Calculated properties

We ran r2SCAN+U on the francium nickel iron fluoride FrNiFeF$_{6}$ in #74 and found that its minimum Fe–F interatomic distance is 1.92 Å, its minimum Ni–F interatomic distance is 1.97 Å and its minimum Fr–F interatomic distance is 3.10 Å.

When LiMnO$_{5}$P in #2 is calculated with hybrid DFT (HSE06), the calculated direct band gap is 2.82 eV.

When ordoñezite (zinc antimonate) is calculated with DFT (r2SCAN), the effective mass of electrons in the (001) plane is 0.27 mₑ and the electron effective mass along c is 0.23 mₑ.

We ran DFT (r2SCAN) on the yttrium palladium platinum silicide Y$_{2}$Pd$_{3}$PtSi$_{4}$ in #115 and found that its PDOS(E$_{F}$) of yttrium 4d orbitals per eV per atom of Y is 0.64, its PDOS(E$_{F}$) of palladium 4d orbitals per eV per atom of Pd is 0.22, its PDOS(E$_{F}$) of platinum 5d orbitals per eV per atom of Pt is 0.49 and its PDOS(E$_{F}$) of silicon 3p orbitals per eV per atom of Si is 0.34.

We ran r2SCAN+rVV10 on SbTeTh in #129 and found that its zz component of the Th electric-field-gradient tensor in its principal axis system is -7.23 ×10²¹ V/m², its asymmetry parameter η of the Th EFG tensor is 0.00, its magnitude of the Th quadrupole coupling constant is 543 MHz, its highest zero-field quadrupole resonance frequency of the Th nuclei is 163 MHz, its zz component of the Sb electric-field-gradient tensor in its principal axis system is -26.6 ×10²¹ V/m² and its asymmetry parameter η of the Sb EFG tensor is 0.00.

When Cu2GaSe2S in Cc is calculated with DFT (r2SCAN), the Cu 3d orbital occupancy per atom is 9.6, the Cu 3d-band center vs. E$_{F}$ (occupied states) is -2.19 eV, the Ga 4s orbital occupancy per atom is 1.0, the Ga 4s-band center vs. E$_{F}$ (occupied states) is -7.74 eV, the Ga 4p orbital occupancy per atom is 1.7 and the Se 4p orbital occupancy per atom is 4.6.

We ran DFT (r2SCAN) on FePd$_{8}$Ag$_{2}$ intermetallic in #12 and found that its Fe atomic magnetic moment μ(Fe) is 3.63 μB.

We ran DFT (r2SCAN) on Sc$_{2}$Zn$_{5}$Al intermetallic in #38 and found that its reflectance at 450 nm is 55 %, its reflectance at 550 nm is 58 %, its reflectance at 633 nm is 63 % and its reflectance at 650 nm is 63 %.

When the tungsten rhodium iridium boride W$_{2}$RhIr$_{2}$B$_{5}$ in #44 is calculated with DFT (r2SCAN), the ħω_p is 4.10 eV, the rms Fermi velocity ⟨v_F²⟩^(1/2) is 4.85 ×10⁵ m/s, the bulk resistivity × electron mean free path is 15.1 ×10⁻¹⁶ Ω m², the lowest Drude plasma frequency is 3.31 eV, the maximum Drude plasma frequency is 4.59 eV and the resistivity scaling figure of merit ρλ for the best axis is 12.0 ×10⁻¹⁶ Ω m².

When BaAg$_{2}$Sn$_{2}$ intermetallic in #139 is calculated with DFT (r2SCAN), the ⟨q$_{Bader}$⟩(Ba) is 1.29 e, the ⟨q$_{Bader}$⟩(Ag) is -0.38 e and the ⟨q$_{Bader}$⟩(Sn) is -0.26 e.

When Ta$_{2}$VPt intermetallic in #40 is calculated with DFT (r2SCAN), the Weiss temperature is 236 K.

We ran DFT (r2SCAN) on ZrMnRhIr intermetallic in #216 and found that its Mn atomic magnetic moment μ(Mn) is 4.11 μB, its Rh atomic magnetic moment μ(Rh) is 0.54 μB and its Ir atomic magnetic moment μ(Ir) is 0.39 μB.

We ran DFT (r2SCAN) on Cs2TlIn3F12 in R-3m and found that its zz component of the Cs electric-field-gradient tensor in its principal axis system is -3.05 ×10²¹ V/m², its asymmetry parameter η of the Cs EFG tensor is 0.00, its magnitude of the Cs quadrupole coupling constant is 0.253 MHz, its highest zero-field quadrupole resonance frequency of the Cs nuclei is 0.054 MHz, its zz component of the Tl electric-field-gradient tensor in its principal axis system is 8.59 ×10²¹ V/m² and its asymmetry parameter η of the Tl EFG tensor is 0.00.

We ran r2SCAN+rVV10 on AgMn2GeTe4 in I-42m and found that its ΔH$_{f}$ is -0.2 eV/atom.

When Sr6Bi2PN in P21/c is calculated with r2SCAN+rVV10, the volume is 32 Å³/atom.

When Ag$_{4}$Zn$_{8}$In intermetallic in #25 is calculated with DFT (r2SCAN), the zz component of the In electric-field-gradient tensor in its principal axis system is 9.54 ×10²¹ V/m², the asymmetry parameter η of the In EFG tensor is 0.32, the magnitude of the In quadrupole coupling constant is 178 MHz and the highest zero-field quadrupole resonance frequency of the In nuclei is 29.4 MHz.